| Compound | System | Theory | Misfit strain for the best simple lattice match to InAs(111) [%] | in-plane strain for the best match to the InAs(111) substrate without symmetry breaking [%] | Misfit strain for the best simple symmetry-preserving match to InAs(111) [%] | Smallest commensurate supercell area on InAs(111) with strain ≤ 2% [Å²] |
|---|---|---|---|---|---|---|
| joséite-B (Bi₄Te₂S) | substrate: InAs(111) | rev-vdW-DF2 | 0.9 | 0.9 | 0.9 | 16 |